First-principles data

formula; case; method; remark; trap energy ET − EV for the +2/+1 transition, referenced to the Si valence band [eV]; thermodynamic transition level (+2/+1), energy below the conduction band minimum of Si [eV]; ε(+2/+1) − E_VBM, a-SiO2 [eV]; E_CBM(a-SiO2) − ε(+2/+1) [eV]
Si vacancy near the interface of nitrided SiO2 on Si(110); 2.7 Å into Si from interface 1, 4-fold Si-coordinated site; HSE06; "one site in one model; one charge is only metastable; a nearby site is lower; a lower state of another sort isn't counted; includes a wider rearrangement of the stack; its rebonding leaves an atom further out short of a bond; not converged with the cell's size; this method missed its lab check"; -0.10; 1.22; 3.38; 4.09